Simulation summary

rev-vdW-DF2 run on surface reaction WOCl4* + H* → WOCl3* + HCl* on the Si-terminated (112) surface of tetragonal WSi2 (remark: the saddle is only one stage's, and another may be higher; a lower path, on which other bonds change too, may exist; the barrier may be far too high, as the path may not begin at the reactant's lowest pose; DFT didn't follow the whole path) finished: W–Cl distance in the transition state, breaking bond = 3.00 Å, Cl···H distance in the TS geometry (bond making) = 1.34 Å, magnitude of the TS imaginary frequency with the slab atoms held fixed = 39 cm^-1, net atomic Bader charges summed over the adsorbate in the transition state = -0.93 e, ΔE_ZPE‡ for the forward reaction = -0.03 eV
rev-vdW-DF2 run on the reaction WOCl3* → WOCl2* + Cl* on W(110) (remark: further bonds break past the saddle) finished: W–Cl distance in the transition state, breaking bond = 2.77 Å, magnitude of the TS imaginary frequency with the slab atoms held fixed = 21 cm^-1, net atomic Bader charges summed over the adsorbate in the transition state = -1.57 e, ΔE_ZPE‡ for the forward reaction = -0.02 eV